Calculated properties

[DFT-PBEsol] IrSc2Mg (110) in No. 225, 4.7 Å slab: E_vac − E_F = 3.71 eV